compound  space group  case  method  remark  isotropic ¹⁷O hyperfine coupling a [MHz]  axial ¹⁷O hyperfine coupling b (A∥ = a + 2b) [MHz]  quadrupole coupling eQVzz/h of ¹⁷O [MHz]  net spin on the atom (in its Voronoi cell) [electrons]
monoclinic ZrO2  P21/c, No. 14  Mg-Nb pair (MgZr–NbZr), charge -2, spin 1/2, about C1 symmetry, nucleus: O with 1 Nb at 2.00 Å, 1 Zr at 2.00 Å and 1 Mg at 2.04 Å, 2.0 Å from the atom with the most spin  DD-PBE0 on HSE06 geometries  -  2.83  -2.34  1.41  0.013
HfO2  Pca21  Lu on Hf's site, charge +1, spin 1, about C1 symmetry, nucleus: O with 2 Hf at 2.02 to 2.13 Å and 1 Lu at 2.39 Å, 2.96 Å from the atom with the most spin  DD-PBE0 on HSE06 geometries  a lower, rearranged state exists; the electron may be partly the host's own  -19.1  -31.6  -6.63  0.399